Simulation summary

hybrid DFT (HSE06) predicts that Hg_In in bixbyite indium oxide (space group #206) (charge 0, spin 1/2, on the In site with 6 O at a mean 2.19 Å, about C2 symmetry, nucleus: In with 6 O at 2.14 to 2.23 Å, 4.35 Å from the atom with the most spin, mean of 2 alike) has a NQCC of ¹¹⁵In of -138 MHz, an asymmetry of the EFG tensor of 0.82, a Voronoi atomic spin population ρ of -0.002 electrons, an integrated s spin density inside the atomic PAW sphere of -0.001 electrons and a p-orbital spin population in the atom's PAW sphere of -0.001 electrons.